formula	symmetry	system	theory	remark	result
single Se atom on free-standing 1L h-BN with a 5-7-7-5 Stone–Wales defect	-	the relaxed defect's two sides differ, and one is called the upper	HSE06-D3(BJ) on r2SCAN+rVV10 geometries	r2SCAN+rVV10 missed the one such barrier measured; bonds of the sheet break open; new bonds form within the sheet; a lower site may be missing; the atom heals the defect; the atom probably desorbs more easily than it passes; partly strain, at r2SCAN+rVV10's lattice constant	top-to-bottom penetration barrier from the landing site 3.10 eV; barrier to pass through the sheet from where it lands, from below 3.10 eV
a-In-Zn-O (cation ratio In:Zn = 1:3)	-	Zn atom (bonded to 5 O; to 4 O without the defect; 3.38 Å from the defect) at interstitial H (charge -1; as H on metal; nearest metals Zn at 1.7 Å, In at 1.9 Å, Zn at 2.2 Å, In at 2.5 Å and Zn at 2.9 Å)	LAK on r2SCAN geometries	such values missed their lab check; a learned potential made the glass; usually not the lowest form at this charge	nuclear quadrupole coupling constant C_Q of ⁶⁷Zn 24.5 MHz
the gas-phase ion-pair formation e⁻ + Zr(OMe)4(SMe2) → Zr(OMe)3(SMe2)⁺ + OCH3⁻ + e⁻	-	-	r2SCAN-D4//ωB97X-D3(BJ)	not checked against measurements	Eth (thermochemical, 0 K) 7.55 eV
MgZnSe2	P-4m2, no. 115	interstitial silicon, an ordered alloy	r2SCAN+rVV10	the spin is unsure; a lower state may be missing	number of singly occupied orbitals in the +2 charge state 0.0; number of singly occupied orbitals in the +1 charge state 1; number of singly occupied orbitals in the 0 charge state 0.0; number of singly occupied orbitals in the -2 charge state 0.0; on-site magnetic moment of Si in the +1 charge state, integrated over the PAW sphere 0.16 μ_B
MnCl2(10-14)	-	reaction Mn(NH2)* + Cl* → Mn vacancy + MnCl(NH2)(g) at a top Mn atom (originally bonded to 5 Cl), 1.58 nm² cell	HSE06-D3(BJ)//r2SCAN+rVV10	not checked against measurements	E_des of the etch product 3.36 eV
LuCu2	Imma	-	r2SCAN+SOC + Boltzmann transport	the same calculation in r2SCAN missed its lab check	phonon-limited electrical resistivity along a at 373 K 17.0 micro-ohm cm; electrical resistivity due to phonon scattering at 373 K, current along b 28.5 micro-ohm cm; electron-phonon resistivity at 373 K along [001] 36.1 micro-ohm cm; ρph,avg at 373 K (average over directions) 24.6 micro-ohm cm
bare p(2×2) buckled-dimer (100) surface of germanium modified by adding 4.7 HCl per square nanometer	-	recoil ejection of Cl from the surface, kick along the outward normal to the Cl atom, which has 1 Cl-Ge bond to the surface and is outermost, 1.28 nm² cell at 0 K	RPBE on r2SCAN geometries	the same calculation in r2SCAN missed its lab check on differences between elements' cohesive energies	energy required to fully detach neutral Cl without re-optimisation of any atomic positions 3.44 eV
InN (space group P6_3mc) doped with 4.5×10²⁰ cm⁻³ of Te replacing 1.39% of the N atoms	-	periodic array of neutral dopants, at the undoped r2SCAN lattice, no spin-orbit coupling	LAK on r2SCAN geometries	not checked against measurements	host-core-aligned shift of the valence band maximum (VBM) with doping -0.005 eV; fraction of spectral weight preserved at the valence band edge 97 %; Te contribution to the valence band maximum 1.3 %; change in CBM energy due to doping, with the host atom cores as reference 0.002 eV; band-unfolding weight of the CBM state 98 %; atom-projected weight of Te at the conduction band edge EC 0.5 %
glassy In2O3	-	O atom (bonded to 4 In at 2.14 to 2.20 Å), defect-free, quenched sample 7	LAK on r2SCAN geometries	such values missed their lab check; a learned potential made the glass	¹⁷O QCC (C_Q) 2.47 MHz
rhombohedral perovskite lanthanum aluminum oxide	-	interstitial gold	r2SCAN meta-GGA	-	net atomic charge of Au from Bader analysis, defect charge state +3 1.04 e; net atomic charge of Au from Bader analysis, defect charge state +2 0.71 e; net atomic charge of Au from Bader analysis, defect charge state +1 0.36 e
pristine tungsten (110) surface	-	one impact of a neutral 5 eV H atom, incident along the normal, on a line that passes 0.87 Å from W at the top and 0.84 Å from W 2.1 Å below the top, slab at 0 K	r2SCAN molecular dynamics	not checked against measurements; one trajectory, not a mean; leaves out the loss to the electrons, which may be larger	number of unhealed bond breaks in the slab 0.00
a-In-Ga-O (cation ratio In:Ga = 1:1)	-	Ga atom (bonded to 4 O; 3.95 Å from the defect) at an O vacancy (charge +2; the missing O was bonded to 1 In and 2 Ga; nearest metals Ga at 1.8 Å, In at 1.9 Å, Ga at 2.9 Å, Ga at 3.2 Å and In at 3.7 Å)	HSE06 on r2SCAN geometries	such values missed their lab check; a learned potential made the glass	⁷¹Ga quadrupolar coupling constant C_Q -12.1 MHz
three-coordinated Ge defect (2 × Ge, 1 × O neighbors) near the interface of Ge(001) with Al2O3	-	0.3 Å into the Ge from interface 2, the lower (001) face of Ge against Al2O3, total charge 0, reaction: Ge-H + HF → Ge-F + H2	RPBE	one path at one site in one model; not checked against measurements	E(TS) w.r.t. isolated passivated site (q = 0) + gas-phase HF 1.99 eV; ΔE(∞), reactants and products each at infinite separation 0.26 eV
hexacoordinate site on the (100) face of ScF3	-	ligand transfer F* + AlCl(CH3)2 → Cl* + AlF(CH3)2, which hands Cl to a top Sc atom (originally bonded to 6 F), 1.62 nm² cell	ωB97M-V//r2SCAN+rVV10	not checked against measurements	initial-state adsorption energy E_ads (negative values indicate binding) -2.33 eV; E_rxn, isolated reactants to isolated products -0.23 eV; reaction energy with products still adsorbed, relative to the separated reactants -2.77 eV; reaction energy of the product desorption step 2.54 eV
hydroxylated α-cristobalite SiO2(101) with 4.9 single silanols per nm²	-	reaction O-Co(iPr-amd)* + H2O + H2O → O-Co(OH)* + HiPr-amd + H2O (co-reactant's ligand exchange; following O-H* + Co(iPr-amd)2 → O-Co(iPr-amd)* + HiPr-amd; the grafted Co is bonded to one O and one OH of the surface; iPr-amd = N,N'-diisopropylacetamidinato), 1.63 nm² cell	RPBE//r2SCAN+rVV10	not checked against measurements; the reference surface isn't in its lowest form; the reference surface relaxed to a lower form	joint adsorption energy of the two molecules in the pre-reaction state, bound if negative -0.52 eV; energy of reaction between isolated reactants and isolated products -0.09 eV; energy change from separated reactants to products still adsorbed on the surface -0.63 eV; combined desorption energy of both gas-phase products 0.54 eV
O-covered Rh(111) at a coverage of 12.1 O atoms/nm², starting from the clean surface	-	reaction 1/2 O2(g) → O(surface), 0.75 nm² cell	RPBE//r2SCAN+rVV10	r2SCAN+rVV10 missed its lab check; a rebuilt layer, which a real surface needn't reach; r2SCAN+rVV10's magnetism here may be an artefact	mean ΔE_rxn from zero up to this coverage -1.12 eV; average reaction energy from 8.0 per nm² to this coverage -0.59 eV